Calculated properties

Within DFT-PBEsol, CuAg2GeS4 (I-4) (fixed Ag2CuSiS4 cell) is found to have a density of states within about 0.2 eV of the Fermi level of 0.643 states/eV per atom.

HfAgPO5 (C2/c) was studied in HISS, where its lowest optical phonon at the zone centre (negative if imaginary) equals 39.90 cm⁻¹.

As measured, ZnP2 (phase not stated) has a formation enthalpy of -101.7 kJ/mol (298 K, relative to white phosphorus). Within SOGGA, ZnP2 (P-3m1) (remark: doubtful: it includes the strain energy of another functional's geometry) is found to have a formation energy of 0.05 eV/atom.

Within hybrid DFT (HSE06), AgNi2V (P4/mmm) is found to have a calculated band gap of 0.00 eV.

Within MACE-MPA-0 (machine-learned potential), SrPbAlTaO6 (F-43m) (remark: doubtful: the cell and its end members may not have kept one structure) is found to have an energy of mixing from Sr2AlTaO6 and Pb2AlTaO6 in the Fm-3m structure of -4.902 meV/atom.

Within DFT (r2SCAN), AlNb (C2/m) is found to have a volume of 16.7 Å³/atom.

WAs2 (C2/m) (-1% isotropic strain within the (001) plane) was studied in DFT-PBEsol, where its volume equals 16.5 Å³/atom.

BeHgS2 (P-4m2) (-2.25% uniaxial strain along [001], other dimensions held) was studied in DD-RSH-CAM, where its calculated band gap equals 2.41 eV.

In experiments on unstrained SiC (3C, F-43m), the smallest direct gap is 6.0 eV (298 K). Within GFN1-xTB (tight binding), 6H-SiC (P6_3mc) (+1.6% isotropic strain within the (0001) plane) is found to have a calculated smallest direct gap of 2.962 eV.

Within PBE0, Sr3SeTe2 (P-3m1) is found to have a calculated band gap of 3.21 eV.

Within r2SCAN+rVV10, WCu2Br6 (R-3) is found to have a density of states within about 0.2 eV of the Fermi level of 0.389 states/eV per atom, a spin polarisation near the Fermi level of 99.96 %, a shear modulus (Hill average) of 10.19 GPa, a Young's modulus (Hill average) of 26.72 GPa, an elastic constant C11 of 50.59 GPa and an elastic constant C12 of 26.77 GPa.

Within rVV10, B4P3N (Imm2) is found to have an electron effective mass of 0.40 m_e.

Within PET-MAD-S 1.6 (machine-learned potential), Cu2SrSi (P6_3/mmc) is found to have a volume of 19.7 Å³/atom.

TaIrCoNi (I-4m2) was studied in DFT-PBEsol, where its formation energy equals -0.35 eV/atom.

Within rVV10, Ti3S5O (P31m) (remark: doubtful: the cell and its end members may not have kept one structure) is found to have an energy of mixing from TiS2 and TiO2 in the P-3m1 structure of 17.24 meV/atom.

BiAu2Cs4Sb (Amm2) was studied in r2SCAN50, where its calculated smallest direct gap equals 3.492 eV.